Computed values

According to HSE06, O vacancy near the amorphous La₂O₃/amorphous SiO₂ interface (distance from interface 1 into the amorphous La₂O₃: 0.5 Å) (remark: one site in one model; a nearby site is lower; a lower state of another sort isn't counted; a lower structure may be missing; this method missed its lab check) has a Fermi level above the amorphous La₂O₃ VBM at which charge states +2 and +1 have equal formation energy of 1.19 eV.